{"compound": "ε-Ag3Sn (100) surface", "system": "film thickness 9.8 Å", "method": "PBE+D3", "work function [eV]": 4.47}